| crystal | symmetry | functional | remark | ω_max(Γ) [cm⁻¹] |
|---|---|---|---|---|
| InSbPAs | Pmm2 | PET-OMat-S (machine-learned potential) | without LO-TO splitting | 239 |